Calculated properties

| Compound | Symmetry | Case | Method | Remark | Defect formation energy [eV] |
|---|---|---|---|---|---|
| yttrium ruthenium gallium germanide (Y3RuGa3Ge2) | P31m | neutral gallium-on-germanium antisite, 27-atom supercell, referenced to the pure elements | PET-OMAD-S (machine-learned potential) | - | 0.42 |
| barium yttrium antimonide (Ba3YSb3) | C2/c | neutral yttrium vacancy, 28-atom supercell, referenced to the pure elements | r2SCAN+SOC | doubtful: it includes the strain energy of another functional's geometry | 4.35 |
| strontium nickel platinum oxide (Sr3NiPtO6) | R-3c | neutral strontium vacancy, 44-atom supercell, referenced to the pure elements | r2SCAN meta-GGA | - | 7.36 |
| indium aluminum nitride (In5Al3N8) | Pm | neutral indium vacancy (site 2 of 4), 32-atom supercell, referenced to the pure elements | PET-OMat-S (machine-learned potential) | - | 5.82 |
| barium strontium silicide (BaSrSi) | F-43m | neutral barium vacancy, 24-atom supercell, referenced to the pure elements | N12 | doubtful: it includes the strain energy of another functional's geometry | 2.03 |
| TiRhP | P31m | neutral Ti vacancy, 27-atom cell, from the pure elements | SCAN+rVV10 | doubtful: it includes the strain energy of another functional's geometry | 3.10 |
| gallium aluminum telluride (Ga2AlTe3) | C2/m | neutral oxygen at an interstitial site, 36-atom supercell, referenced to the pure elements | SevenNet-0+D3(BJ) (machine-learned potential) | - | -3.33 |
| ScInO3 | R3 | neutral O vacancy (site 1 of 2), 40-atom cell, from the pure elements | r2SCAN meta-GGA | - | 5.41 |
| V-Mn-In compound V6MnIn | Pm-3 | neutral vanadium-on-indium antisite, 32-atom supercell, referenced to the pure elements | DFT (PBEsol) | - | -0.74 |
| Ti-Ru-Zn compound TiRuZn | I4mm | neutral zinc-on-ruthenium antisite, 27-atom supercell, referenced to the pure elements | r2SCAN meta-GGA | - | 1.69 |
| Ta-Ru-Co compound TaRuCo2 | I4/mmm | neutral ruthenium vacancy, 32-atom supercell, referenced to the pure elements | vdW-DF-cx | doubtful: it includes the strain energy of another functional's geometry | 2.30 |
| hafnium titanium selenide (Hf3TiSe8) | P-3m1 | neutral native titanium interstitial, 36-atom supercell, referenced to the pure elements | DFT-LDA | doubtful: it includes the strain energy of another functional's geometry | -1.13 |
| Mg3CdZn2S6 | R3m | neutral Mg vacancy (site 2 of 3), 48-atom cell, from the pure elements | r2SCAN+rVV10 | doubtful: it includes the strain energy of another functional's geometry | 6.34 |
| CaYZn4 | Immm | neutral Ca vacancy, 24-atom cell, from the pure elements | vdW-DF-cx | doubtful: it includes the strain energy of another functional's geometry | 3.36 |
| titanium gold nitride (Ti3AuN) | Pm-3m | neutral gold vacancy, 35-atom supercell, referenced to the pure elements | r2SCAN+rVV10 | doubtful: it includes the strain energy of another functional's geometry | 4.64 |
| calcium yttrium scandium telluride (Ca4Y3ScTe8) | R-3m | neutral native scandium interstitial, 32-atom supercell, referenced to the pure elements | PET-MAD-S 1.6 (machine-learned potential) | - | 2.65 |